First-principles data

Formula & Symmetry & Case & Functional & Remark & Result & lab value \\
\hline
Ba3RaF8 & Pm-3m & - & PBEsol & - & orientationally averaged electronic relative permittivity εr,∞ 2.426; long-wavelength refractive index n∞ averaged over polarisation directions 1.558; double refraction (ne − no) 0.000 & - \\
LuPd2Ga2 & I4/mmm & cell parameters taken from LuPd2Si2 & HSE06 & - & calculated energy band gap 0.0 eV & - \\
Ti6Ga2C & P4/mmm & -1% uniaxial strain along [001] & PET-MAD-S 1.6 (machine-learned potential) & without LO-TO splitting & highest optical phonon frequency at Γ 705 cm⁻¹ & - \\
Sc4NO3 & Pm-3m & - & optB86b-vdW & - & density of states within about 0.2 eV of the Fermi energy 0.326 states/eV per atom & - \\
Sc3ZnN & Pm-3m & - & PBEsol & without LO-TO splitting & highest optical phonon frequency at Γ 478 cm⁻¹ & - \\
Hf2ZrRh & P4/mmm & uniaxially strained by +0.8% along [110] & r²SCAN & - & density of states within about 0.2 eV of the Fermi energy 0.872 states/eV per atom; Fermi-surface average of vF 3.621 10⁵ m/s; strain energy 0.489 meV atom⁻¹; uniaxial tensile stress (negative in compression) 0.977 GPa & - \\
Ba3HfZr2O9 & P-3m1 & +1.12% shear strain between [0001] and [11-20] & SCAN0 & - & calculated energy band gap 5.9 eV & - \\
double perovskite Ba2ScNbO6 & Fm-3m & - & PBEsol & - & lowest ω_opt(Γ) (< 0 if imaginary) 81.81 cm⁻¹ & - \\
Ba2SrCaTe4 & I4/mmm & - & r2SCAN+D3(BJ) & - & harmonic mean of the directional hole effective masses 0.390 m_e; max. Γ phonon freq. (computed cell) 134.5 cm⁻¹; ΔE_mix vs. P4/mmm BaSrTe2 and P4/mmm BaCaTe2 -0.555 meV atom⁻¹ & - \\
In4Se3 & R-3m & cell parameters taken from In4Te3 & optB86b-vdW & - & calculated energy band gap 0.0 eV & unstrained In4Se3 (Pnnm): band gap = 0.65 eV (approximate) \\
Lu3C & Immm & cell parameters taken from Y3C & PET-OMat-S (machine-learned potential) & - & lowest ω_opt(Γ) (< 0 if imaginary) 82.25 cm⁻¹ & - \\
LaPdAs2 & R-3m & - & HSE06 & doubtful: it includes the strain energy of another functional's geometry & E_f -0.9 eV/atom & - \\
Ti10CdIn & C2/m & - & optB88-vdW & doubtful: it includes the strain energy of another functional's geometry & ΔE_mix vs. Cmmm Ti5In and Cmmm Ti5Cd -2.368 meV atom⁻¹ & - \\
MgCd4S2Se3 & Imm2 & (001) plane strained biaxially by +1.5% & PBEsol & - & strain energy 1.576 meV atom⁻¹; mean in-plane normal stress in the tension-positive convention 0.634 GPa & - \\
ZrOSe & P4/nmm & - & LAK & - & volume 16 Å^3/atom & - \\
kesterite-type Cu2ZnSnSe4 & - & +1% (100) biaxial strain, out-of-plane dimension fixed & PET-OMat-S (machine-learned potential) & - & strain energy 1.742 meV atom⁻¹; mean in-plane normal stress in the tension-positive convention 1.153 GPa & - \\